* AlAgZr2 (P4/mmm, tetragonal), zinc replacing aluminum, substituted fraction x = 1/8: HISS density of states within about 0.4 eV of the Fermi energy 0.629 states/eV per atom
* Mn3Ta (P3m1, trigonal): SOGGA (remark: not the ground state) density of states within about 0.4 eV of the Fermi energy 1.477 states/eV per atom, spin polarization near the Fermi level 1.98 %, maximum spin magnetic moment on a single atom 3.200 μ_B
* Ge2MnTe4 (R-3m, rhombohedral): rVV10 density of states within about 0.4 eV of the Fermi energy 0.487 states/eV per atom, spin polarization near the Fermi level 17.91 %, maximum spin magnetic moment on a single atom 3.487 μ_B
* NiVO4 (C2/m): r2SCAN density of states within about 0.4 eV of the Fermi energy 0.199 states/eV per atom, spin polarization near the Fermi level 95.08 %, maximum spin magnetic moment on a single atom 0.926 μ_B
* ThSi2-type YSi2 (I4_1/amd, tetragonal), gadolinium replacing yttrium, substituted fraction x = 1/10: r2SCAN density of states within about 0.4 eV of the Fermi energy 0.429 states/eV per atom, spin polarization near the Fermi level -0.79 %, total magnetization of the cell 6.929 μ_B, maximum spin magnetic moment on a single atom 6.799 μ_B
* AlPd2ScSr (I-4m2, tetragonal), lead replacing aluminum, substituted fraction x = 1/5: MVS density of states within about 0.4 eV of the Fermi energy 0.683 states/eV per atom
* GaNiPdBa (R3m, rhombohedral), indium replacing palladium, substituted fraction x = 1/8: optPBE-vdW density of states within about 0.4 eV of the Fermi energy 0.587 states/eV per atom
* InPt4P (P4/mmm, tetragonal), neutral phosphorus-on-indium antisite defect, supercell of 24 atoms: PBEsol density of states within about 0.4 eV of the Fermi energy 0.335 states/eV per atom
* Cr7Se8 (C2/m, monoclinic), neutral nitrogen in an interstitial position, supercell of 30 atoms: r2SCAN density of states within about 0.4 eV of the Fermi energy 0.429 states/eV per atom, spin polarization near the Fermi level 8.55 %, total magnetization of the cell 7.906 μ_B, maximum spin magnetic moment on a single atom 3.552 μ_B
* Y3SeS2 (P-3m1, trigonal): rev-vdW-DF2 density of states within about 0.4 eV of the Fermi energy 0.479 states/eV per atom
* Ni3Al (P63/mmc), neutral Al-on-Ni antisite, 24-atom cell: TM density of states within about 0.4 eV of the Fermi energy 0.849 states/eV per atom, maximum spin magnetic moment on a single atom 0.000 μ_B
* Zn4Pt4Sr3 (I-42m, tetragonal), neutral carbon in an interstitial position, supercell of 33 atoms: BEEF-vdW density of states within about 0.4 eV of the Fermi energy 0.373 states/eV per atom
* Ru2WTa3 (P4/mmm, tetragonal), neutral vacant tantalum site (8-fold site), supercell of 24 atoms: PBEsol density of states within about 0.4 eV of the Fermi energy 0.492 states/eV per atom
* Sn2Zn3Pt2 (P6_3/mmc, hexagonal), neutral vacant platinum site (11-fold site), supercell of 42 atoms: HSE06 density of states within about 0.4 eV of the Fermi energy 0.235 states/eV per atom
* CrPd5P (P4/mmm), As substituting for P, 1 in 4: WC density of states within about 0.4 eV of the Fermi energy 0.689 states/eV per atom, spin polarization near the Fermi level 70.76 %, total magnetization of the cell 13.72 μ_B, maximum spin magnetic moment on a single atom 3.395 μ_B
* VTi7C4 (R3m, rhombohedral): optPBE-vdW density of states within about 0.4 eV of the Fermi energy 0.663 states/eV per atom
* IrSr3N3 (P6_3/m, hexagonal): AM05 density of states within about 0.4 eV of the Fermi energy 0.626 states/eV per atom
* In9Au17Pd (I4mm, tetragonal): PBEsol density of states within about 0.4 eV of the Fermi energy 0.329 states/eV per atom
* Cu2LaO4 (I4_1/a, tetragonal): LDA density of states within about 0.4 eV of the Fermi energy 0.419 states/eV per atom, maximum spin magnetic moment on a single atom 0.000 μ_B
* Al5RuTi (P4/mmm, tetragonal), gold replacing ruthenium, substituted fraction x = 1/4: r2SCAN density of states within about 0.4 eV of the Fermi energy 0.395 states/eV per atom
* Ta4HfCN3 (Cm, monoclinic): r2SCAN density of states within about 0.4 eV of the Fermi energy 0.359 states/eV per atom, energy of mixing ΔE_mix (reference states: HfTa4N4 and HfTa4C4, both in space group I4/m) 8.368 meV/atom
* GaZnCo2Ir2Ti2 (P-4m2, tetragonal): PBEsol density of states within about 0.4 eV of the Fermi energy 0.471 states/eV per atom, spin polarization near the Fermi level 37.68 %, maximum spin magnetic moment on a single atom 0.568 μ_B
* NiCa6Sb2 (P-62m, hexagonal), tin replacing antimony, substituted fraction x = 1/12: PBEsol density of states within about 0.4 eV of the Fermi energy 0.619 states/eV per atom
* CoFe4Ge2 (R-3m, rhombohedral): r2SCAN density of states within about 0.4 eV of the Fermi energy 0.566 states/eV per atom, spin polarization near the Fermi level -35.49 %, maximum spin magnetic moment on a single atom 2.760 μ_B
* In2CoZr3Hf3 (P-62m, hexagonal): mBEEF density of states within about 0.4 eV of the Fermi energy 1.002 states/eV per atom
* MoW2ZrN2 (P4mm, tetragonal), boron replacing nitrogen (next to 1 Mo and 5 W), with 25% boron: optB88-vdW density of states within about 0.4 eV of the Fermi energy 0.662 states/eV per atom
* Y8Ge3Se5 (R-3m, rhombohedral): BEEF-vdW density of states within about 0.4 eV of the Fermi energy 0.265 states/eV per atom
* Ti3Te (Pm-3n, cubic), neutral vacant tellurium site, supercell of 32 atoms: r2SCAN density of states within about 0.4 eV of the Fermi energy 1.308 states/eV per atom
* PdHf2Si2 (Immm, orthorhombic), arsenic replacing silicon, substituted fraction x = 1/16: r2SCAN density of states within about 0.4 eV of the Fermi energy 0.477 states/eV per atom
* Ti4TaN4 (I4/m), neutral N vacancy, 36-atom cell: HSE12s density of states within about 0.4 eV of the Fermi energy 0.352 states/eV per atom
* La8P3NS3 (R-3m, rhombohedral), selenium replacing sulfur, substituted fraction x = 1/6: r2SCAN+SOC density of states within about 0.4 eV of the Fermi energy 0.603 states/eV per atom
* AlMo14W (P4/mmm, tetragonal), neutral vacant molybdenum site (site 1 of 5), supercell of 32 atoms: PBEsol density of states within about 0.4 eV of the Fermi energy 0.737 states/eV per atom